First-principles data

We ran DFT-PBEsol on Y2In3N5 in #139 and found that its ρ_calc is 7.387 g cm⁻³, its ⟨d_NN⟩ is 2.296 Å, its unit cell dimension a is 3.381 Å, its c is 23.29 Å and its mean distance d_avg of the 6 nearest atoms from the In site is 2.359 Å.
In the lab, SnO2 (tetragonal, P42/mnm) shows a density of 6.9 g/cm³. We ran PBE+D3(BJ) on SnO2 in #164 and found that its ρ_calc is 6.135 g cm⁻³, its ⟨d_NN⟩ is 2.109 Å, its unit cell dimension a is 3.209 Å, its c is 4.575 Å and its mean distance d_avg of the 3 nearest atoms from the O site is 2.109 Å.
We ran DFT-PBE on TaV4CN4 in #156 and found that its ρ_calc is 8.107 g cm⁻³, its ⟨d_NN⟩ is 2.097 Å, its unit cell dimension a is 2.817 Å, its c is 13.50 Å and its mean distance d_avg of the 6 nearest atoms from the V site is 2.095 Å.
We ran DFT-PBEsol on Ba2ZrTiO6 in Fm-3m and found that its ρ_calc is 6.246 g cm⁻³, its ⟨d_NN⟩ is 2.174 Å, its unit cell dimension a is 8.154 Å and its minimum nearest-neighbour distance for Ti is 1.983 Å.